| Compound | Space group | System | Theory | Volume per atom [Å³ per atom] |
|---|---|---|---|---|
| Nb3C2 | P-3m1 | - | r²SCAN+SOC | 13.1 |
| HgSnS2 | P-3m1, No. 164 | - | PET-MAD-S 1.6 (machine-learned potential) | 27.0 |
| ordered Ga0.5Al0.5P0.25As0.75 | Fmm2, No. 42 | +1.5% isotropic strain within the (001) plane | GFN1-xTB (tight binding) | 22.8 |
| ZnSrBa | P4/mmm, No. 123 | - | DFT-r2SCAN | 40.6 |